First-principles data

1. wurtzite BeO, point defect Pd$_{\mathrm{i}}$: DD-RSH-CAM distance from the Pd atom to its nearest neighbour, Be (charge -4) 1.97 Å